DFT results

At the PBEsol level, intermetallic MgHfSn2 (11-20) (No. 166) (8.3 Å thick layer) shows an E_vac − EF of 3.87 eV.

At the r2SCAN+SOC level, Pt(In)⁰ in intermetallic WPt9In2 (No. 123) (supercell size: 24 atoms, reference: pure elements) (remark: doubtful: it includes the strain energy of another functional's geometry) shows a formation energy E_f of 1.79 eV.